Calculated properties

monoclinic Mg2Hf2ZrTiO10 (Cm, No. 8) / r2SCAN meta-GGA (remark: doubtful) / mean electron effective mass: 5.66 m_e